1. amorphous SiO2 with 4.1 OH/nm², reaction [C2H3O2]* + CoCp(CO)2 → [C2H3O2]Co(C5H5)(CO)* + CO (CoCp(CO)2 = dicarbonyl(cyclopentadienyl)cobalt) at a full inhibitor layer of acetic acid (bound by AcOH + OH* → C2H3O2* + H2O; 3.4 per nm²), less one molecule per cell,, 1.45 nm² supercell, gas pressure 10 Pa: transition-state theory on optB88-vdW//r²SCAN+rVV10 (remark: not checked against measurements; a structure isn't fully relaxed; one patch of a glass that a learned potential made; the slab has a lower form; with estimated vibrations) −k_B d ln k_des/d(1/T) of the gaseous product at 250 °C 0.30 eV, common logarithm of k_des in s⁻¹ for the volatile product at 250 °C 11.9